{"compound": "C₁₄H₁₄Cl₂CuN₂", "space_group": "#2", "method": "r2SCAN+rVV10 shifted to the HSE06 gap", "static refractive index n(0)": 1.89, "ε_inf": 3.56, "real part of the complex refractive index at 589 nm": 2.01, "long-wavelength birefringence": 0.544, "589 nm birefringence": 0.727, "threshold energy for direct absorption of 1 per micrometer [eV]": 2.45}
{"compound": "Na₃MnGa₃O₈", "space_group": "#166", "method": "r2SCAN+U shifted to the HSE06 gap", "static refractive index n(0)": 1.90, "ε_inf": 3.60, "real part of the complex refractive index at 589 nm": 1.95, "long-wavelength birefringence": 0.146, "589 nm birefringence": 0.167, "Abbe coefficient": 25}
{"compound": "Rb₂AgF₆", "space_group": "#12", "method": "r2SCAN shifted to the HSE06 gap", "static refractive index n(0)": 1.75, "ε_inf": 3.08, "real part of the complex refractive index at 589 nm": 1.86, "long-wavelength birefringence": 0.120, "589 nm birefringence": 0.222, "threshold energy for direct absorption of 1 per micrometer [eV]": 2.50}
{"compound": "SrW₂O₆", "space_group": "#12", "method": "r2SCAN+U shifted to the HSE06 gap", "static refractive index n(0)": 2.14, "ε_inf": 4.58, "real part of the complex refractive index at 589 nm": 2.53, "long-wavelength birefringence": 0.392, "589 nm birefringence": 0.982, "threshold energy for direct absorption of 1 per micrometer [eV]": 1.94}
{"compound": "LiMnIn2Cl5", "space_group": "Cmc21", "method": "r2SCAN+U+rVV10 shifted to the HSE06 gap", "static refractive index n(0)": 2.07, "ε_inf": 4.30, "real part of the complex refractive index at 589 nm": 2.21, "long-wavelength birefringence": 0.089, "589 nm birefringence": 0.204, "threshold energy for direct absorption of 1 per micrometer [eV]": 2.59}
{"compound": "Cs2OsBr2F4", "space_group": "Fmmm", "method": "r2SCAN+rVV10 shifted to the HSE06 gap", "static refractive index n(0)": 1.77, "ε_inf": 3.12, "real part of the complex refractive index at 589 nm": 1.80, "long-wavelength birefringence": 0.262, "589 nm birefringence": 0.311, "threshold energy for direct absorption of 1 per micrometer [eV]": 3.22}
{"compound": "SrAsS3", "space_group": "P1", "method": "r2SCAN+rVV10 shifted to the HSE06 gap", "static refractive index n(0)": 2.27, "ε_inf": 5.13, "real part of the complex refractive index at 589 nm": 2.42, "long-wavelength birefringence": 0.187, "589 nm birefringence": 0.243, "threshold energy for direct absorption of 1 per micrometer [eV]": 2.64}
{"compound": "ZrSn₂F₈", "space_group": "#12", "method": "r2SCAN+rVV10 shifted to the HSE06 gap", "static refractive index n(0)": 1.82, "ε_inf": 3.32, "real part of the complex refractive index at 589 nm": 1.86, "long-wavelength birefringence": 0.026, "589 nm birefringence": 0.031, "Abbe coefficient": 31}
{"compound": "x-Ca₂SiO₄", "method": "r2SCAN shifted to the HSE06 gap", "static refractive index n(0)": 1.64, "ε_inf": 2.70, "real part of the complex refractive index at 589 nm": 1.66, "long-wavelength birefringence": 0.008, "589 nm birefringence": 0.008, "Abbe coefficient": 60, "measured": "Ca2SiO4 (β (larnite), P21/c): refractive index 1.715 (at 589 nm); Ca2SiO4 (β, P21/c): size of the birefringence 0.016"}
{"compound": "Sr₂PtO₃", "space_group": "#71", "method": "r2SCAN shifted to the HSE06 gap", "static refractive index n(0)": 2.15, "ε_inf": 4.63, "real part of the complex refractive index at 589 nm": 2.24, "long-wavelength birefringence": 0.036, "589 nm birefringence": 0.019, "threshold energy for direct absorption of 1 per micrometer [eV]": 3.22}
{"compound": "orthorhombic perovskite LaCrO₃", "method": "r2SCAN+U shifted to the HSE06 gap", "static refractive index n(0)": 2.17, "ε_inf": 4.71, "real part of the complex refractive index at 589 nm": 2.22, "long-wavelength birefringence": 0.020, "589 nm birefringence": 0.021, "Abbe coefficient": 35}
{"compound": "BaZrSe₃", "space_group": "#62", "method": "r2SCAN+rVV10 shifted to the HSE06 gap", "static refractive index n(0)": 3.08, "ε_inf": 9.49, "real part of the complex refractive index at 589 nm": 3.52, "long-wavelength birefringence": 0.040, "589 nm birefringence": 0.108, "threshold energy for direct absorption of 1 per micrometer [eV]": 1.44}